DFT results

When high-temperature hexagonal cesium trichlorocuprate(II) (under 1.5 GPa pressure) is calculated with DFT (PBE), the net magnetic moment μ is 0.20 μB per atom.
Measurements on Zn0.6Mg0.4O (alloy, wurtzite, P63mc) find an optical gap of 4.35 eV (film, 298 K, direct-gap plot, excitonic edge, barrier layer, optical transmittance). When Mg2O5Zn3 (Cm, No. 8) is calculated with HSE06@PBE, the calculated smallest direct gap is 3.478 eV.